Calculated properties

Ta diffusion along the (21-31) twin boundary in hcp Ru was studied in PBEsol (remark: the same calculation in r2SCAN missed its lab check), where its relative energy of substitutional Ta, referenced to the most stable Ta state there equals 0.00 eV, its energy of the Ta_Ru–V_Ru pair relative to the most stable Ta state there equals 1.06 eV and its ΔE of the Ta interstitial or interstitialcy vs. the most stable Ta configuration there equals 1.55 eV.

Within r2SCAN, Ta diffusion along the Σ3(112)[11̄0] symmetric tilt GB in fcc Rh (remark: this method missed its lab check) is found to have a relative energy of substitutional Ta, referenced to the most stable Ta state there of 0.00 eV, an energy of the Ta_Rh–V_Rh pair relative to the most stable Ta state there of 1.41 eV and a ΔE of the Ta interstitial or interstitialcy vs. the most stable Ta configuration there of 2.83 eV.

Ta diffusion along the coincidence interface of Ir(111) with Ti-terminated TiN(111) (matched at 16:13 surface cells, rotated by 13.9°, TiN strained by 0.8% and 0.8%) was studied in r2SCAN (remark: this method missed its lab check; an idealized interface), where its relative energy of substitutional Ta, referenced to the most stable Ta state there equals 0.00 eV.